At the r2SCAN+rVV10 level, the reaction Zn(CH3)2(g) → ZnCH3* + CH3* (dissociative adsorption; ZnCH3 goes to the Sb atom and CH3 to the Ga atom) at two bonded surface atoms (bare Ga and bare Sb) on clean (110) surface of GaSb (1.58 nm² cell) shows a d(Zn–Sb) at the TS (bond formed) of 2.92 angstrom, a d(C–Ga) at the TS (bond formed) of 2.16 angstrom, a transition-state interatomic distance of the Zn–C bond broken in the reaction of 2.24 angstrom and a νi(TS), lower bound of 47 1/cm.